Computed values

the dissociation of adsorbed CNH$_{2}$ into adsorbed CNH and H on Mo/N-terminated β-Mo$_{2}$N(001) was studied in rev-vdW-DF2, where its N-H distance in the transition state (breaking bond) equals 1.52 Å, its magnitude of the transition state's imaginary frequency (rigid slab) equals 1108 cm-1, its net Bader charge on the adsorbate in the transition state equals -1.06 e and its zero-point correction to the forward barrier equals -0.20 eV.

the rearrangement of Ti(NH$_{2}$)Br* into Ti(HBr)(NH)* on the N/Ti termination of TiN(100) was studied in rev-vdW-DF2, where its N-H distance in the transition state (breaking bond) equals 2.79 Å, its Br-H distance in the transition state (forming bond) equals 1.46 Å, its magnitude of the transition state's imaginary frequency (rigid slab) equals 331 cm-1, its net Bader charge on the adsorbate in the transition state equals 0.15 e and its zero-point correction to the forward barrier equals -0.21 eV.

the reaction Ta((CH3)3CN)(NH2)* → Ta((CH3)3CN)(NH)* + H* on N-terminated ε-TaN(10-11) was studied in rev-vdW-DF2 (remark: the barrier may be too low, as DFT didn't follow the whole path), where its N-H distance in the transition state (breaking bond) equals 1.41 Å, its magnitude of the transition state's imaginary frequency (rigid slab) equals 1192 cm-1, its net Bader charge on the adsorbate in the transition state equals 0.12 e and its zero-point correction to the forward barrier equals -0.14 eV.

the Langmuir-Hinshelwood step hfac* + N$_{2}$H$_{4}$* → Hhfac* + NH$_{2}$NH* on Ru(0001) (Hhfac: hexafluoroacetylacetone (enol), hfac: hexafluoroacetylacetonate) was studied in rev-vdW-DF2, where its N-H distance in the transition state (breaking bond) equals 1.70 Å, its O-H distance in the transition state (forming bond) equals 1.05 Å, its magnitude of the transition state's imaginary frequency (rigid slab) equals 262 cm-1, its net Bader charge on the adsorbate in the transition state equals -1.27 e and its zero-point correction to the forward barrier equals -0.08 eV.